According to HISS, a Pd dopant on a Si site in beta-N4Si3 (overall spin moment 2 μB when the defect charge is -2, 1 μB when it is -3) (remark: such values missed their lab check) has a PL band width W(0 K) for electron capture by the -2 state of 0.43 eV and an emission FWHM at 0 K for hole capture in charge state -3 of 0.51 eV.
At the HSE06 ΔSCF on r2SCAN+rVV10 geometries level, a surface Al atom (bonded to 4 O, and to F of the adsorbate; 3.0 Å below the adsorbate-free surface's top heavy atom) beside reacted HF (split into F (on Al) and H (on O)) on amorphous Al2O3 with 7.2 F atoms/nm² (coverage = 0.90/nm2) (remark: its lab check passed, but had no case like this; one small patch, and a learned potential made the glass; the surface is metastable, as it has a lower form; its calibration, in a metal, may not carry over; other products may be lower) shows a binding energy Eb of the aluminum 2p3/2 level with respect to the vacuum level of the surface without adsorbates (calibrated to one measured line) of 81.89 eV.
According to LAK on r2SCAN geometries, an O atom (bonded to 1 In and 2 Ga; 2.90 Å from the defect) at an O vacancy (charge 0; the missing O was bonded to 1 In and 2 Ga; nearest metals Ga at 1.4 Å, Ga at 1.6 Å, In at 2.6 Å, In at 3.8 Å and In at 3.9 Å) in amorphous ternary oxide containing indium and gallium in a mole ratio of 1 to 1 (remark: such values missed their lab check; a learned potential made the glass) has a ¹⁷O NMR quadrupolar coupling parameter C_Q of 4.35 MHz.
According to B3LYP-D4/C-PCM with 12 explicit outer waters, [Pd(NH2OH)(OH)(H2O)2]⁺(aq) (square planar, singlet, ligand bound by 1 amine N, protonated at O on N; ligand, in any protonation state: hydroxylamine) has a mean Pd–N_amine distance of 2.023 angstrom, a mean Pd–O(hydroxido) bond length of 1.998 angstrom, a ⟨r(Pd–OH2)⟩ of 2.085 angstrom, a number of hydrogen bonds donated to outer-sphere water molecules of 7 and a no. of H-bonds accepted from outer H₂O of 3.
According to ωB97M-V/SMD//B3LYP-D4, the aqueous oxidation of the Si-Sn bond of SiH3-SnH3 (a cluster model of SiGeSn) by H2O2 (3 further explicit waters, etchant at 1 mol/L, multistep oxidation) (remark: this method missed its lab check; the change with temperature is unreliable) has a maximum Gibbs energy rise from the reactants or any minimum to a later transition state at 80 °C of 129.6 kJ mol⁻¹ and a log10 of the Eyring rate constant per bond (s⁻¹) at 80 °C and 1 M etchant of -6.3.
According to DFT (r2SCAN), a Ga atom (bonded to 4 O; 3.18 Å from the defect) at interstitial H (charge +1; as a hydroxyl; nearest metals Zn at 2.5 Å, In at 2.7 Å, Zn at 2.8 Å, Ga at 3.0 Å and Zn at 3.0 Å) in a-In–Ga–Zn–O with cation ratio In:Ga:Zn = 1:3:2 (remark: not checked against measurements; a learned potential made the glass; without the cell's charged background, about 0.2 eV higher per unit of positive charge; with the core hole its sign may differ) has an initial-state contribution to the Ga 1s binding energy shift from the average over Ga atoms in the defect-free film of -0.10 eV and an initial-state ΔBE(Ga 1s) vs. the same atom without the defect of 0.03 eV.
At the DFT (r2SCAN) level, Al-terminated θ-CuAl2(110) with 8.0 F atoms per nm², deposited at random and annealed (mean of 2 samples, cut with its top layer 1.35 Å above the next (Al) layer, termination variant 1, 163 Å² surface cell) (remark: not checked against measurements) shows a k∥-conserving fraction of electron reflection of 0.42 and a fraction of electrons reflected into a different band of 0.40.
According to DD-RSH-CAM, N in an interstitial position in quartz (O2Si) (space group P3_221) (remark: a lower state may be missing; a further charge may be stable; the carriers may be the host's own; a charge may not be stable; this method missed its lab check) has a most positive stable charge state of 3 e.